Simulation summary

1. Na2Ni(CO3)(PO4) [P1]: hybrid DFT (HSE06) calculated direct gap E_g^dir 1.14 eV
2. Zr(C2O4)(OH)2 [No. 15]: DFT (r2SCAN) calculated direct gap E_g^dir 3.97 eV